Computed values

1. CaHfAu2 in P4/mmm, tetragonal: PET-OMat-S (machine-learned potential) lowest ω_opt(Γ) (< 0 if imaginary) 57.53 1/cm